Calculated properties

DFT (r2SCAN) gives Nb3InB2 [P63/mmc, No. 194] an electron occupation of the 2p subshell per boron atom of 2.4 and a centre of gravity of the occupied B 2p states with respect to the Fermi energy of -2.78 eV.